Calculated properties

Ga<sub>3</sub>Ni<sub>4</sub>Ge in R3, no. 146, Ga<sub>Ni</sub><sup>×</sup> (next to 6 Ga, 1 Ge and 6 Ni), pure-element reservoirs, 32-atom supercell by DFT (PBEsol) → defect formation energy 2.04 eV
GeTiTe<sub>3</sub> in R-3, no. 148 by rVV10 → near-Fermi-level density of states (DOS, window half-width ≈ 0.2 eV) 0.666 states/eV per atom, largest local magnetic moment (spin contribution) 0.210 μB
Rh<sub>3</sub>TaTi<sub>2</sub> in P4/mmm, no. 123 by DFT (r2SCAN) → near-Fermi-level density of states (DOS, window half-width ≈ 0.2 eV) 0.943 states/eV per atom
Al<sub>3</sub>Ag<sub>4</sub> in R3m, no. 160 by hybrid DFT (HSE06) (remark: doubtful: it includes the strain energy of another functional's geometry) → E<sub>f</sub> -0.04 eV atom⁻¹
BaMgS2 in Pmmn, (100) surface, 12.5 Å film by HISS → electron affinity (EA) 1.73 eV
Au<sub>6</sub>La<sub>5</sub>Ca in Immm, no. 71 by DFT (r2SCAN) → unit cell dimension a 5.317 angstrom, lattice constant b 7.497 angstrom, cell parameter along the c axis 15.89 angstrom, calculated density 10.05 g cm⁻³, mean nearest-neighbor separation 3.213 angstrom, shortest nearest-neighbor distance 3.204 angstrom
TaHf<sub>2</sub>C<sub>2</sub>N(11-20) in P3m1, no. 156, 8.0 Å thick layer by DFT (PBEsol) → work function φ 3.46 eV
Ti4AgAl5 in P4/mmm, (110) surface, 8.0 Å film by r2SCAN+D3(BJ) → surface energy σ 2.01 J/m²
Bi<sub>2</sub>Sc<sub>2</sub>Sb<sub>2</sub>Te<sub>9</sub> in Cm, no. 8 by vdW-DF-cx (remark: doubtful: differences from other cells or methods may come from unequal k-meshes, smearings or other settings) → reciprocal of the direction-averaged inverse hole effective mass 0.259 m_0
GaPt<sub>2</sub>Ti<sub>3</sub> in P4/mmm, no. 123, Ga<sub>Pt</sub><sup>×</sup>, supercell of 24 atoms by DFT (r2SCAN) → mean radial displacement of the defect's first coordination shell (positive outward) 0.007 angstrom, max. displacement of host atoms 0.022 angstrom
A15 Mo3Si in Pm-3n, Re substituting for Si, 1 in 8 by DFT (LDA) (remark: doubtful: it includes the strain energy of another functional's geometry) → ΔE<sub>sub</sub> 2.33 eV
Si<sub>11</sub>C in P-4m2, no. 115, V<sub>Si</sub><sup>×</sup> (site 4 of 6), supercell of 48 atoms by DFT (r2SCAN) → mean radial displacement of the defect's first coordination shell (positive outward) -0.058 angstrom, max. displacement of host atoms 0.129 angstrom
KAuCl2 in C2/m, (010) slab, film 14.8 angstroms in thickness by mBEEF → ionization potential 6.41 eV
Al<sub>3</sub>CuNi<sub>3</sub>Pt in P4mm, no. 99, Pd<sub>Pt</sub>, 1 out of 4 by hybrid DFT (HSE06) → near-Fermi-level density of states (DOS, window half-width ≈ 0.4 eV) 0.280 states/eV per atom
PtHfGe in Pnma, no. 62 by MACE-MPA-0 (machine-learned potential) → E<sub>f</sub> -0.91 eV atom⁻¹
AlB<sub>5</sub>P<sub>5</sub>As in Pm, no. 6, V<sub>P</sub><sup>×</sup> (site 2 of 5), pure-element reservoirs, 24-atom supercell by vdW-DF2 (remark: doubtful: it includes the strain energy of another functional's geometry) → defect formation energy 5.44 eV
TiZr<sub>3</sub>N in R-3m, no. 166, Se<sub>N</sub>, 1 out of 7 by DFT (PBEsol) → ΔE<sub>sub</sub> 3.38 eV
InAuNi<sub>2</sub> in P4/mmm, no. 123, In<sub>Au</sub><sup>×</sup>, pure-element reservoirs, 32-atom supercell by DFT (r2SCAN) → defect formation energy 0.13 eV
Rh<sub>3</sub>LaMg<sub>9</sub> in P-1, no. 2, V<sub>Rh</sub><sup>×</sup> (next to 10 Mg), supercell of 26 atoms by r2SCAN+SOC → near-Fermi-level density of states (DOS, window half-width ≈ 0.4 eV) 0.596 states/eV per atom
TeI<sub>4</sub> (tellurium(IV) iodide) in P-1, no. 2, V<sub>I</sub><sup>×</sup> (site 3 of 4), 30-atom supercell, I-rich conditions by HSE06+D3(BJ) (remark: doubtful: it includes the strain energy of another functional's geometry) → defect formation energy 1.79 eV
TiPdNi2Ge2 in P4mm by HSE12 → near-Fermi-level density of states (DOS, window half-width ≈ 0.4 eV) 0.293 states/eV per atom, spin polarization near E<sub>F</sub> -0.18 %, largest local magnetic moment (spin contribution) 0.833 μB
ordered CsSrAs<sub>0.5</sub>Sb<sub>0.5</sub> in P4mm, no. 99, V<sub>Cs</sub><sup>×</sup> (14-fold site), supercell of 24 atoms by HISS (remark: doubtful: the k-mesh, or the interpolation on it, may be too coarse) → theoretical widest band gap in the vicinity of the Fermi level 1.712 eV
CoSb2O3Br2 in P-1, sheet, 2 layers by DFT (r2SCAN) (remark: not the ground state) → theoretical band gap 1.76 eV
MgLiCl<sub>2</sub>Br(010) in P2<sub>1</sub>/m, no. 11, 11.3 Å thick layer by DFT (PBEsol) → ionization potential 7.06 eV